With HSE06, we obtain for BaAuIn (No. 187) (at the lattice parameters of BaPdIn) a density of states within about 0.2 eV of the Fermi energy of 0.586 states/eV per atom and an avg. Fermi velocity vF of 6.294 10⁵ m/s.